{"compound": "(0001)-oriented wurtzite Al0.67Sc0.33N between shorted (111)-oriented platinum electrodes", "system": "8 cation planes thick, ordered alloy with zigzag chains of the rarer cation, fcc Pt strained to fit the film, abrupt single-domain model, with Al in place of the metal of the electrode's first plane at its top interface, polarized toward the top interface", "method": "r2SCAN+rVV10", "remark": "not checked against measurements; an electrode reconstructed", "shift of the top interface's electron barrier from the unmodified interface's [eV]": -0.84}
{"compound": "Zn2SnO4 (P4122) doped with 1.5×10^21 cm^-3 Ce on Zn sites (6.25% substitution)", "system": "periodic array of neutral dopants, site beside 4 O, at the undoped r2SCAN lattice, site symmetry 2, no spin-orbit coupling", "method": "LAK on r2SCAN geometries", "remark": "not checked against measurements", "mean energy of the lowest majority-spin Ce f level in the conduction band (above the valence band edge) [eV]": 3.02, "bottom of the lowest majority-spin Ce f level in the conduction band (above the valence band edge) [eV]": 3.01, "top of the lowest majority-spin Ce f level in the conduction band (above the valence band edge) [eV]": 3.02, "filling of the lowest majority-spin Ce f level in the conduction band [%]": 100, "share on Ce of the lowest majority-spin Ce f level in the conduction band [%]": 99}
{"compound": "pristine Ni(111)", "system": "surface Ni atom (bonded to 9 Ni, and to N of the adsorbate; 0.1 Å above the adsorbate-free surface's top heavy atom; one of 3 alike) beside the adsorbed product of the step Ti(NMe2)4 → Ti(NMe2)3* + NMe2*, coverage 1.20 per nm²", "method": "r2SCAN on r2SCAN+rVV10 geometries", "remark": "the product may have lower forms", "Bader charge of Ni (ground state) [e]": 0.17, "Bader charge of Ni (with the core hole, counting its charge) [e]": 0.28, "local spin moment of Ni (ground state) [μB]": 0.72, "local spin moment of Ni (with the core hole) [μB]": -0.01, "range of the initial-state Ni 2p3/2 shifts over the like atoms (highest less lowest) [eV]": 0.18}
{"compound": "reactant complex (RC) of the protolysis Pt(CH3O)F5(g) + CH3OH(g) → Pt(CH3O)2F4(g) + HF(g)", "system": "triplet", "method": "ωB97X-D3(BJ)", "total Hirshfeld charge on the first reactant's atoms [e]": -0.41, "net spin population on the first reactant's atoms": 1.01}
{"compound": "ZrSi2", "space_group": "Cmcm", "system": "dissolved V, rich limits set by the pure elements or spontaneous vacancies, ignoring other compounds", "method": "PBEsol on r2SCAN geometries", "remark": "not checked against measurements", "equilibrium activation energy of diffusion as an interstitial, from its most stable site (Zr-rich) [eV]": 3.69, "equilibrium activation energy of diffusion as an interstitial, from its most stable site (Si-rich) [eV]": 4.35}
{"compound": "elementary step Si2Cl6* → SiCl2SiCl3* + Cl* on NiSi(111) (Ni/Si termination, PF3 precoverage 2.6 nm⁻²)", "system": "1.16 nm² cell", "method": "harmonic transition-state theory on rev-vdW-DF2", "remark": "this method missed its lab check on clean surfaces' barriers; the saddle is mainly another motion than the bond's breaking; may be too fast, as any rise to the separated fragments isn't counted", "log10 of the forward rate constant in s⁻¹ (200 °C)": 5.4, "log10 of the forward rate constant in s⁻¹ (300 °C)": 6.5, "log10 of the forward rate constant in s⁻¹ (400 °C)": 7.3, "log10 of the reaction probability per collision from the gas (300 °C, if the layer doesn't block it)": -6.9}
{"compound": "free-standing (101) slab of tetragonal (P42/nmc) ZrO2 with 6 cation layers", "system": "indexed on a 3.6 × 3.6 × 5.2 Å cell, with 2 H2O taken up on each face, doped with 1 Sr for Zr and 1 O vacancy per 45 Å² cell, dopants in the second cation layer", "method": "r2SCAN+rVV10", "remark": "not checked against measurements; includes a lasting rearrangement of the host", "mean change on doping in the bond vectors of cation layer 1 (counted from the face near the dopants) [Å]": 0.72, "mean change on doping in the bond vectors of cation layer 2 (counted from the face near the dopants) [Å]": 0.55, "mean change on doping in the bond vectors of cation layer 3 (counted from the face near the dopants) [Å]": 0.24, "mean change on doping in the bond vectors of cation layer 4 (counted from the face near the dopants) [Å]": 0.07, "mean change on doping in the bond vectors of cation layer 5 (counted from the face near the dopants) [Å]": 0.02, "mean change on doping in the bond vectors of cation layer 6 (counted from the face near the dopants) [Å]": 0.03}
{"compound": "beta-silicon nitride", "space_group": "No. 176", "system": "Hg incorporated on the Si sublattice (Hg_Si), charge -1, spin 1/2, about Cs symmetry, nucleus: Si with 4 N at 1.69 to 1.73 Å, 1.69 Å from the atom with the most spin", "method": "HSE06 hybrid DFT", "remark": "the isotropic part lacks core polarization", "isotropic ²⁹Si hyperfine coupling a [MHz]": 11.4, "axial ²⁹Si hyperfine coupling b (A∥ = a + 2b) [MHz]": -2.26}